Computed values

Formula, Symmetry, Case, Theory, Remark, Result
MgV2O6, "C2/m, No. 12", -, DFT-PBEsol, -, "min. optical phonon freq. at Γ (imag. as negative) 92.76 cm-1; orientationally averaged electronic relative permittivity εr,∞ 4.117; mean long-wavelength refractive index 2.029"
Al2CO, "I-42d, No. 122", uniaxial [100] strain of +2%, DFT-r2SCAN, -, min. optical phonon freq. at Γ (imag. as negative) 273.3 cm-1; lattice thermal conductivity (κxx + κyy + κzz)/3 at room temperature 38.32 W m⁻¹ K⁻¹; κL perpendicular to c at room temperature 36.34 W m⁻¹ K⁻¹; directionally averaged lattice thermal conductivity at room temperature without isotope scattering 38.38 W m⁻¹ K⁻¹
Tl7Sn3, C2/m, -, DFT-r2SCAN, -, min. optical phonon freq. at Γ (imag. as negative) 17.19 cm-1
PdPtNi2Ge2, "P4mm, No. 99", -, DFT-PBEsol, -, "min. optical phonon freq. at Γ (imag. as negative) 85.26 cm-1; ρab (phonon-limited, 300 K) 13.28 micro-ohm cm; c-axis electron-phonon resistivity at room temperature 18.20 micro-ohm cm; λe-ph 0.137; 300 K electron mean free path 19.58 nm"
ordered Ge0.25Si0.75, "I-42d, No. 122", "ε = +3% along [100], all other strain components zero", DFT-PBEsol, -, min. optical phonon freq. at Γ (imag. as negative) 111.5 cm-1
CuPtF6, R-3, "+2% uniaxial strain along [0001], other dimensions held", SevenNet-0 (machine-learned potential), -, min. optical phonon freq. at Γ (imag. as negative) 90.78 cm-1
ordered Hf0.5Ti0.5Te3, "Pm, No. 6", -, rVV10, -, min. optical phonon freq. at Γ (imag. as negative) 31.27 cm-1
Ca3Fe2O5, Immm, -, DFT-PBEsol, doubtful, min. optical phonon freq. at Γ (imag. as negative) 113.5 cm-1